Within SOGGA11, Zr$_3$ScN in Pm$\bar{3}$m is found to have a heat of formation of -0.74 eV per atom. Within r2SCAN, ordered Mg$_{0.25}$Cd$_{0.75}$Se$_{0.75}$Te$_{0.25}$ in P3m1 is found to have a heat of formation of -0.87 eV per atom. Al$_3$BN$_2$P$_2$ in Cm was studied in HSE06, where its heat of formation equals -0.74 eV per atom. Cd5SSe4 in I4/mmm was studied in MACE-MPA-0 (machine-learned potential), where its bulk modulus B equals 58 GPa. orthorhombic tridymite (SiO2) in C2221 (+2% biaxial strain in the (100) plane) was studied in rigid-ion Morse (force field), where its strain energy equals 3.795 meV atom⁻¹ and its mean in-plane stress σ$_∥$ (positive = tensile) equals 2.087 GPa. CsCN in Pmmn was studied in r2SCAN+D3(BJ)-ATM, where its heat of formation equals -0.42 eV per atom. As measured, CsCN (Pm-3m) has a formation enthalpy of -0.39 eV/atom (298 K). GaCo$_3$Mg$_2$ in R$\bar{3}$m (under biaxial strain of -2% in the (0001) plane) was studied in PBEsol+DMFT, where its max. long-lived d moment (PM state) equals 0.676 Bohr magnetons, its max. d-shell μ$_{inst}$ equals 1.489 Bohr magnetons and its quasiparticle mass enhancement factor m*/m$_b$ equals 2.374. Within r2SCAN, ordered Mg$_{0.5}$Hg$_{0.5}$Se$_{0.25}$Te$_{0.75}$ in P3m1 is found to have a theoretical lowest direct band-gap energy E$_{dir}$ of 0.145 eV. Within PBEsol, AlW in Cmcm is found to have an average volume per atom of 15.0 Å^3/atom. Within PET-MAD-S 1.6 (machine-learned potential), PtRhB2 in I-4m2 is found to have a heat of formation of -0.13 eV per atom. AuBiW2O8 in I-4 was studied in PBEsol, where its Hill shear modulus equals 9.15 GPa, its Young's modulus E in the Hill approximation equals 26.55 GPa, its elastic constant C$_{11}$ equals 130.9 GPa, its elastic constant C$_{12}$ equals 86.24 GPa and its elastic constant C$_{13}$ equals 68.93 GPa. SnTiZr in P4/nmm was studied in HSE06, where its theoretical energy band gap equals 0.00 eV. Within optB88-vdW, BiLi$_4$K$_2$As in Pmm2 is found to have an average volume per atom of 26.5 Å^3/atom. ordered In$_{0.5}$Al$_{0.5}$P in I$\bar{4}$2d (under biaxial strain of +3% in the (001) plane) was studied in r2SCAN, where its lowest ω$_{opt}$(Γ) (< 0 if imaginary) equals 88.51 1/cm. Within SevenNet-l3i5 (machine-learned potential), Sn2GeC9 in P3m1 (remark: without LO-TO splitting) is found to have a top zone-centre optical mode of 1181 1/cm. Within PBEsol, Hf2AlC MAX phase in P63/mmc is found to have a DOS within ~0.2 eV of E$_F$ of 0.282 states/eV per atom, a Hill shear modulus of 111.0 GPa, a Young's modulus E in the Hill approximation of 264.9 GPa, an elastic constant C$_{11}$ of 303.9 GPa, an elastic constant C$_{12}$ of 68.96 GPa and an elastic constant C$_{13}$ of 70.59 GPa.